[r²SCAN] zinc-blende CdTe (F-43m), vacancy of Cd next to interstitial H, charge +1 (remark: such values missed their lab check, which had only other elements): initial-state Te 3d BE shift vs. pristine bulk (one atom, 2.4 Å from defect center) = 0.81 eV, initial-state Te 3d core-level shift (CLS) in binding energy vs. pristine bulk, mean over 2 atoms 2.7 Å from the defect centre = 0.78 eV, initial-state Te 3d BE shift vs. pristine bulk (one atom, 2.8 Å from defect center) = -0.26 eV, initial-state Cd 3d core-level shift (CLS) in binding energy vs. pristine bulk, mean over 3 atoms 4.2 Å from the defect centre = 0.34 eV, initial-state Cd 3d core-level shift (CLS) in binding energy vs. pristine bulk, mean over 2 atoms 4.6 Å from the defect centre = 0.06 eV, initial-state Cd 3d core-level shift (CLS) in binding energy vs. pristine bulk, mean over 2 atoms 4.7 Å from the defect centre = 0.22 eV